First-principles data

formula & symmetry & functional & result \\
\hline
V₆Ca₇SrO₁₄ & R3̄ & r²SCAN+U & magnetization M 0.0 Bohr magnetons per atom \\
In₄YN₅ & P3m1 & r2SCAN & ΔEf -0.4 eV per atom \\